Calculated properties

Formula  Symmetry  System  Theory  Result
ordered Hf0.5Zr0.5SiO4  I-4m2  +4.5% biaxial strain in the (001) plane  PBEsol  lattice parameter a 6.904 Å; c lattice constant 5.846 Å; crystal density 5.409 g/cc; average nearest-neighbor distance 1.747 Å; shortest center-to-vertex distance in the Zr coordination polyhedron 2.224 Å; maximum first-shell Zr–neighbour separation r_max 2.240 Å
GeSi13  R3m  -  PBE  lattice parameter a 3.880 Å; c lattice constant 66.48 Å; crystal density 2.515 g/cc; average nearest-neighbor distance 2.369 Å; shortest center-to-vertex distance in the Si coordination polyhedron 2.362 Å; maximum first-shell Si–neighbour separation r_max 2.423 Å
ordered HgSe0.8Te0.2  I-4m2  -1% uniaxial strain along [001]  PBEsol  lattice parameter a 4.432 Å; c lattice constant 30.44 Å; crystal density 8.035 g/cc; average nearest-neighbor distance 2.676 Å; shortest center-to-vertex distance in the Te coordination polyhedron 2.787 Å; maximum first-shell Te–neighbour separation r_max 2.787 Å
CdCu2O6Sn3  P4mm  -0.75% biaxial strain in the (001) plane  PBE+D3(BJ)  lattice parameter a 3.856 Å; c lattice constant 11.85 Å; crystal density 6.520 g/cc; average nearest-neighbor distance 2.099 Å; shortest center-to-vertex distance in the Sn coordination polyhedron 2.215 Å; maximum first-shell Sn–neighbour separation r_max 2.296 Å
ordered TiTa0.5Nb0.5B4  Pmmm  +3% biaxial strain in the (100) plane  PBEsol  lattice parameter a 3.023 Å; b lattice parameter 5.456 Å; c lattice constant 6.654 Å; crystal density 6.900 g/cc; average nearest-neighbor distance 1.986 Å; shortest center-to-vertex distance in the Nb coordination polyhedron 2.455 Å
GdCu9Sn4  I4/mcm  -  PBE+U  lattice parameter a 8.662 Å; c lattice constant 12.43 Å
CdPbSSe  P-6m2  -  PBE+D3(BJ)  lattice parameter a 4.759 Å; c lattice constant 13.20 Å; crystal density 5.526 g/cc; average nearest-neighbor distance 2.670 Å; shortest center-to-vertex distance in the S coordination polyhedron 2.585 Å; maximum first-shell S–neighbour separation r_max 2.748 Å
Sr2BiVO6  I4/m  -  PBE  lattice parameter a 5.783 Å; c lattice constant 8.437 Å; crystal density 6.252 g/cc; average nearest-neighbor distance 2.081 Å